Calculated properties

* bare Si0.5Ge0.5(100) in the p(2×2) buckled-dimer reconstruction, reaction Si3H8 → Si2H5* + SiH3*, 1.22 nm² cell: r²SCAN+rVV10 (remark: one random arrangement of the alloy) Si–Ge separation at the saddle point for the bond that forms 2.55 Å, Si-Si separation at the saddle point (bond formed in the reaction) 2.62 Å, Si-Si distance at the transition state, for a bond that the reaction breaks 2.48 Å, lower limit of the transition-state imaginary frequency 143 cm⁻¹